Calculated properties

ilmenite-type LiNbO3 in R-3 was studied in PBE, where its ΔE (vs. R-3c phase) equals -11.97 meV/atom.